| compound | case | theory | remark | result |
|---|---|---|---|---|
| low-density non-crystalline InGaZnO4 (mass density 5.53 g/cm³) | O atom (bonded to 2 Ga and 1 Zn; 3.42 Å from the defect) at interstitial H (charge -1; as a hydroxyl; nearest metals Ga at 2.3 Å, Zn at 2.6 Å, In at 2.8 Å, In at 2.8 Å and Zn at 2.9 Å) | r2SCAN | not checked against measurements; a learned potential made the glass; it may ionize in a larger cell; metals trap two of the electrons, and in HSE06 such forms are almost never as stable as charge +1; includes a lasting rearrangement of the glass; without the cell's charged background, about 0.2 eV higher per unit of positive charge; with the core hole its sign may differ | O 1s XPS binding energy shift (initial-state approximation) referenced to the mean of all O sites in the defect-free film 0.43 eV; O 1s binding energy shift in the initial-state approximation, relative to the same atom without the defect 0.20 eV |
| an isolated pair of neutral C and Ag atoms | lowest electronic state found, head-on collision, by centre-of-mass energy | scalar-relativistic PBE0 | not checked against measurements | minimum approach distance at an energy of 1 eV 1.522 angstrom; minimum approach distance at an energy of 3 eV 1.427 angstrom; minimum approach distance at an energy of 10 eV 1.251 angstrom; minimum approach distance at an energy of 30 eV 1.044 angstrom; minimum approach distance at an energy of 100 eV 0.812 angstrom; minimum approach distance at an energy of 300 eV 0.619 angstrom |
| the gas-phase dissociation InEt2(hmds)⁻ → InEt2 + hmds⁻ | hmds: bis(trimethylsilyl)amido | ωB97M-V//ωB97X-D3(BJ) | not checked against measurements | D(0 K) 1.75 eV |
| Ni_6/CH3–Si(111) (one CH3 on each top-layer Si atom) | adsorbed without reacting with the surface | HSE06+D3(BJ)//r2SCAN+rVV10 | the same calculation in r2SCAN+rVV10 missed its lab check; may include a change of the surface itself; an atom lies within the surface; a larger cell may hold a lower, longer shape; rests on an intact structure that is metastable against reacting with the surface; the flat form isn't level | energy of the heaped or upright form less the flat-lying form 0.20 eV |
| isolated Al⁰–Sb⁰ atom pair | screened-to-unscreened ratio of the internuclear potential, for the lowest state found | scalar-relativistic r2SCAN | not checked against measurements | screening function of the repulsive pair potential at 0.6 Å 0.0462; screening function of the repulsive pair potential at 0.7 Å 0.0334; screening function of the repulsive pair potential at 0.8 Å 0.0235; screening function of the repulsive pair potential at 0.9 Å 0.0163; screening function of the repulsive pair potential at 1 Å 0.0114; screening function of the repulsive pair potential at 1.1 Å 0.00820 |
| a-InGaZnO (In:Ga:Zn = 2:1:1) | In atom (bonded to 5 O at 2.06 to 2.33 Å), no defects, quench #1 | LAK on r2SCAN geometries | such values missed their lab check, which had only other elements; a learned potential made the glass | nuclear quadrupole interaction constant C_Q(¹¹⁵In) -296 MHz |
| amorphous TiO2 with 4.1×10¹⁴ OH/cm² | HfCl4 adsorbed on a full inhibitor layer of aniline (bound by aniline + OH* → C6H6N* + H2O; 2.7 per nm²), less one molecule per cell,, at a gas pressure of 10 Pa, in a 1.46 nm² simulation cell | transition-state theory on optB88-vdW//r2SCAN+rVV10 | not checked against measurements; one patch of a glass that a learned potential made; with estimated vibrations | log10(equilibrium coverage) of the molecularly adsorbed species at 250 °C, as a fraction of sites and with reactions neglected 0.0 |
| gas-phase electron-impact dissociative ionization e + PtBr2(CO) → PtBr2⁺ + CO + 2e | - | B2GP-PLYP-D3(BJ)//ωB97X-D3(BJ) | not checked against measurements; a ground state's spin is unsure | 0 K thermochemical threshold energy 11.75 eV |
| gaseous TaCpCl4⁺ | doublet, cation of: tetrachloro(cyclopentadienyl)tantalum | ωB97X-D3(BJ) | - | ∠(Cl–Ta–Cp)_min 110 °; widest angle at tantalum between chlorine and a cyclopentadienyl ring centroid 112 ° |
| gaseous Rh(MeCp)⁺ | doublet, cation of: (methylcyclopentadienyl)rhodium | ωB97X-D3(BJ) | - | Hirshfeld atomic charge of Rh 0.55 e; net Hirshfeld charge on the C₅H₄Me ligand 0.45 e; Hirshfeld Nα − Nβ for the Rh atom 0.78; spin population on the MeCp fragment from Hirshfeld analysis 0.22 |
| the gas-phase dissociative ionization e⁻ + Ni(CO)(PF3) → Ni(CO)⁺ + PF3 + 2 e⁻ | - | ωB97M-V//ωB97X-D3(BJ) | not checked against measurements; far from the other functionals | 0 K thermochemical threshold energy 8.64 eV |
| amorphous In-Ga-Zn oxide (In:Ga:Zn = 3:1:1) | O atom (bonded to 2 In, 1 Ga and 1 Zn; 3.89 Å from the defect) at interstitial H (charge +1; as a hydroxyl; nearest metals In at 2.4 Å, In at 2.5 Å, In at 2.6 Å, Ga at 3.1 Å and In at 3.1 Å) | r2SCAN | such values missed their lab check; a learned potential made the glass; the sign means little, as η is near 1 | C_Q(¹⁷O) -1.75 MHz; ηQ 0.90 |